Calculated properties

Calculations on Mn3FePdNi5 (Pmm2, No. 25) with PBEsol yield an atomic volume of 11.6 Å3/atom.

Calculations on a neutral O vacancy (site 3 of 8) in Ti3SiO8 (Pm) (24-atom cell) with SCAN0 yield a computed highest occupied to lowest unoccupied eigenvalue gap of 3.425 eV.